Calculated properties

## Ir3Rh (I4/mmm), (100) surface, 5.7 Å film
r2SCAN results
surface energy: 3.03 J/m²

## ZnPtZr<sub>4</sub> (No. 12), (100) face, 10.9 Å thick
r2SCAN results
electronic density of states near the Fermi level (within about 0.2 eV): 1.090 states/eV per atom

## Al<sub>3</sub>TiTa<sub>11</sub>C<sub>9</sub> (No. 8), two solute atoms far from each other
r2SCAN results
electronic density of states near the Fermi level (within about 0.4 eV): 0.278 states/eV per atom

## ordered Ge<sub>0.75</sub>Si<sub>0.25</sub> (No. 26), (010) face, H-terminated 13.7 Å slab
PBEsol results
electron affinity: 3.72 eV

## GaPd<sub>2</sub>Mn (No. 123), silver on the palladium site (AgPd), sublattice concentration 1/16
PBEsol results
electronic density of states near the Fermi level (within about 0.4 eV): 0.538 states/eV per atom
spin polarisation near the Fermi level: -59.16 %
M<sub>tot</sub> per cell: 33.09 μB
maximum local spin moment: 3.818 μB

## Ca2NF (Fd-3m)
r2SCAN+D3(BJ) results
volume per atom: 15.0 Å³/atom

## SnRh<sub>2</sub>Y<sub>3</sub> (No. 123)
PET-OMAD-S (machine-learned potential) results
volume per atom: 21.4 Å³/atom

## Al<sub>4</sub>Zr<sub>8</sub>CN<sub>3</sub> (No. 164), phosphorus on the nitrogen site (PN) (site 2 of 2), sublattice concentration 1/9
PBEsol results
electronic density of states near the Fermi level (within about 0.4 eV): 0.379 states/eV per atom